GGA-PBEsol gives Ti₂LaNaO₆ in P4/mmm, No. 123 (-1.6% uniaxial strain along [110]) a ΔE vs. the undeformed cell of 2.449 meV atom⁻¹ and an axial stress under uniaxial loading (tensile positive) of -4.228 GPa.
PET-MAD-S 1.6 (machine-learned potential) gives Zn3Hg2S4Te in Imm2 (+0.8% biaxial strain in the (001) plane) a ΔE vs. the undeformed cell of 0.615 meV atom⁻¹ and a mean in-plane normal stress in the tension-positive convention of 0.497 GPa.
r²SCAN gives GaAl3SbAs3 in P3m1 (+1.2% biaxial strain in the (0001) plane) a ΔE vs. the undeformed cell of 3.335 meV atom⁻¹ and a mean in-plane normal stress in the tension-positive convention of 1.812 GPa.
r²SCAN gives alpha-quartz SiO2 in P3221 (+1.5% shear strain between [0001] and [11-20]) a ΔE vs. the undeformed cell of 0.567 meV atom⁻¹ and a tangential stress of 0.895 GPa.
vdW-DF2 predicts that U₂Cs₂O₇ in C2/m, No. 12 (+0.75% biaxial strain in the (001) plane) has a ΔE vs. the undeformed cell of 1.131 meV atom⁻¹ and a mean in-plane normal stress in the tension-positive convention of 1.221 GPa.
GGA-PBEsol gives triclinic NbBiO₄ (-1% biaxial strain in the (010) plane) a ΔE vs. the undeformed cell of 1.814 meV atom⁻¹ and a mean in-plane normal stress in the tension-positive convention of -1.986 GPa.
PET-MAD-S 1.6 (machine-learned potential) gives NbInO₄ in P2/c, No. 13 (+1% biaxial strain in the (001) plane) a ΔE vs. the undeformed cell of 1.985 meV atom⁻¹ and a mean in-plane normal stress in the tension-positive convention of 2.605 GPa.
GGA-PBEsol predicts that SnHfO₄ in Pmn2₁, No. 31 (+1% uniaxial strain along [001]) has a ΔE vs. the undeformed cell of 0.451 meV atom⁻¹ and an axial stress under uniaxial loading (tensile positive) of 1.218 GPa.
PET-OMAD-S (machine-learned potential) gives lakargiite (ZrCaO₃) (+1.6% uniaxial strain along [010]) a ΔE vs. the undeformed cell of 2.309 meV atom⁻¹ and an axial stress under uniaxial loading (tensile positive) of 3.581 GPa.
PET-MAD-S 1.6 (machine-learned potential) gives Si in C2/m, No. 12 (+2.4% biaxial strain in the (010) plane) a ΔE vs. the undeformed cell of 14.27 meV atom⁻¹ and a mean in-plane normal stress in the tension-positive convention of 4.332 GPa.
optB88-vdW predicts that Li4NCl in R-3m (-1.5% biaxial strain in the (10-10) plane) has a ΔE vs. the undeformed cell of 1.678 meV atom⁻¹ and a mean in-plane normal stress in the tension-positive convention of -1.457 GPa.
GFN1-xTB (tight binding) gives ordered In₀.₂₅Al₀.₇₅P in Amm2, No. 38 (-2% biaxial strain in the (100) plane) a ΔE vs. the undeformed cell of 7.286 meV atom⁻¹ and a mean in-plane normal stress in the tension-positive convention of -2.598 GPa.